Calculated properties

crystal	space group	method	remark	result
rhombohedral InAgGe2O6	R-3	PW91	doubtful: it includes the strain energy of another functional's geometry	formation enthalpy -1.33 eV atom⁻¹
cubic TiP	Fm-3m	PET-OMAD-S (machine-learned potential)	-	VRH shear modulus G 75.39 GPa; aggregate Young's modulus Y (VRH) 192.8 GPa; elastic stiffness constant C11 328.5 GPa; elastic stiffness constant C12 53.49 GPa; elastic stiffness constant C44 49.23 GPa; Poisson's ratio (Voigt–Reuss–Hill average) 0.279